DFT results

r²SCAN+rVV10 run on TbSbTe in P4/nmm, neutral tellurium vacancy (V_Te) (remark: 4f moments left out) finished: total magnetic moment change ΔM upon vacancy formation = 0.00 Bohr magnetons
r²SCAN+U run on O'3-sodium nickel oxide in C2/m, neutral nickel vacancy (V_Ni) finished: total magnetic moment change ΔM upon vacancy formation = 0.00 Bohr magnetons
HSE06+D3 run on InSb3Se6 in P21/m, neutral Se vacancy finished: total magnetic moment change ΔM upon vacancy formation = 0.00 Bohr magnetons
r²SCAN+rVV10 run on CdBa2As2 in Cmc2_1, neutral cadmium vacancy (V_Cd) finished: total magnetic moment change ΔM upon vacancy formation = 0.00 Bohr magnetons
r²SCAN run on Ru2Nd3B2N3 in I4/mmm, neutral nitrogen vacancy (V_N) (remark: 4f moments left out) finished: total magnetic moment change ΔM upon vacancy formation = 0.98 Bohr magnetons
r²SCAN run on Pt5S4 in P2_1/c, neutral sulfur vacancy (V_S) finished: total magnetic moment change ΔM upon vacancy formation = 0.00 Bohr magnetons
r²SCAN run on Ba2HfO4 in I4/mmm, neutral O vacancy finished: total magnetic moment change ΔM upon vacancy formation = 0.00 Bohr magnetons
r²SCAN run on ScAgSe2 in P-3m1, neutral silver vacancy (V_Ag) finished: total magnetic moment change ΔM upon vacancy formation = 0.00 Bohr magnetons
r²SCAN run on Ag2Ca in P6_3/mmc, neutral calcium vacancy (V_Ca) finished: total magnetic moment change ΔM upon vacancy formation = 0.00 Bohr magnetons
r²SCAN run on V3GeC in Cmcm, neutral C vacancy finished: total magnetic moment change ΔM upon vacancy formation = 0.00 Bohr magnetons
r²SCAN+U run on GdTiO3 in Pnma, neutral O vacancy finished: total magnetic moment change ΔM upon vacancy formation = 0.00 Bohr magnetons
HSEsol run on sodium metasilicate in Cmc2_1, neutral oxygen vacancy (V_O) finished: total magnetic moment change ΔM upon vacancy formation = 0.00 Bohr magnetons
r²SCAN run on Ca2Au3As in Fmmm, neutral Ca vacancy finished: total magnetic moment change ΔM upon vacancy formation = 0.00 Bohr magnetons
r²SCAN run on β-CdP2 in P43212, neutral Cd vacancy finished: total magnetic moment change ΔM upon vacancy formation = 1.97 Bohr magnetons
r²SCAN+rVV10 run on In4HgAs4Se in R3m, neutral selenium vacancy (V_Se) finished: total magnetic moment change ΔM upon vacancy formation = 0.00 Bohr magnetons
r²SCAN+U run on MnZnSi2O6 in P2_1/c, neutral oxygen vacancy (V_O) finished: total magnetic moment change ΔM upon vacancy formation = 0.00 Bohr magnetons